DFT results

compound; system; method; remark; ¹⁷O quadrupolar coupling constant C_Q [MHz]
InGaZnO4 quenched into the amorphous state at 3 K ps⁻¹; "O atom (bonded to 2 In, 1 Ga and 1 Zn; 2.93 Å from the defect) at interstitial H (charge -1; as a hydroxyl; nearest metals Zn at 2.3 Å, Zn at 2.5 Å, In at 2.6 Å, In at 2.6 Å and Ga at 3.0 Å)"; HSE06 on r2SCAN geometries; "such values missed their lab check; a learned potential made the glass; it may ionize in a larger cell; metals trap two of the electrons, and in HSE06 such forms are almost never as stable as charge +1"; 1.10
amorphous mixed oxide of indium, gallium and zinc in the atomic proportions 1:1:2; O atom (bonded to 2 In and 2 Zn at 1.97 to 2.12 Å), defect-free, quenched sample 6; LAK on r2SCAN geometries; "such values missed their lab check; a learned potential made the glass"; 1.49